Calculated properties

| Compound | Method | d_min(adatom–Ni) at the lowest-energy adsorption site [Å] | z_ad − z_top(clean) at the lowest-energy site [Å] | Bader charge q in the most favorable site [e] | Adatom spin moment magnitude (Hirshfeld) at the preferred adsorption site [μ_B] | ΔE_hcp-fcc [eV] |
|---|---|---|---|---|---|---|
| single hydrogen atom on the (111) face of nickel | RPBE | 1.72 | 0.94 | -0.28 | 0.00 | 0.018 |